Simulation summary

Ti<sub>4</sub>HfCN<sub>4</sub> (R3m, no. 160) (under biaxial strain of -1.5% in the (0001) plane) was studied in PET-OMAD-S (machine-learned potential), where its energy difference ΔE with respect to the unstrained lattice equals 6.303 meV atom⁻¹ and its average in-plane stress (σ<sub>xx</sub> + σ<sub>yy</sub>)/2 (tensile > 0) equals -7.032 GPa.
Within DFT (PBEsol), AgCo (P-6m2, no. 187) (remark: doubtful) is found to have a density of states N(E) averaged over approximately E<sub>F</sub> ± 0.2 eV of 1.170 states/eV per atom and a DOS spin polarization near E<sub>F</sub> of -74.04 %.
Within DFT (LDA), YCd<sub>4</sub>PO<sub>4</sub> (P4/mmm, no. 123) is found to have an electronic density of states at the Fermi level N(E<sub>F</sub>) of 0.011 states/eV per atom, a Voigt–Reuss–Hill shear modulus of 40.49 GPa, a Hill-averaged Young's modulus of 108.2 GPa, a C<sub>11</sub> of 191.3 GPa, a C<sub>12</sub> of 105.8 GPa and a C<sub>13</sub> of 59.69 GPa.
Cs<sub>4</sub>PdNiAs<sub>4</sub> (C2/m, no. 12) was studied in DFT (PBEsol) (remark: doubtful), where its harmonic average of the effective mass of holes over crystal directions equals 1.510 m_0.
WMoZn12 (R-3m) (-3% biaxial strain in the (0001) plane) was studied in DFT (PBEsol), where its calculated bandgap equals 0.0 eV.
Mg<sub>3</sub>H<sub>4</sub>O<sub>5</sub> (P-3m1, no. 164) (+1% [1-100] uniaxial strain) was studied in r²SCAN+D3(BJ), where its lattice parameter a equals 3.083 Å, its c lattice constant equals 11.82 Å, its mass density equals 2.696 g/cm³, its average nearest-neighbor distance equals 1.333 Å, its minimum distance from Mg to its nearest neighbors equals 2.056 Å and its largest Mg–ligand distance in the first coordination shell equals 2.159 Å.
Sr<sub>4</sub>Co<sub>6</sub>SO<sub>16</sub> (Fmm2, no. 42) was studied in PBE+U, where its total magnetic moment per atom equals 0.0 μB/atom.
Within SevenNet-l3i5 (machine-learned potential), HfTiMo<sub>2</sub>Si<sub>8</sub> (Pm, no. 6) is found to have a volume per atom of 15 Å^3/atom.